Mg2Zn2Se3Te (space group Cm, monoclinic); PBEsol+D3; energy of mixing from Zn4Se3Te and Mg4Se3Te in the Cm structure 35.79 meV/atom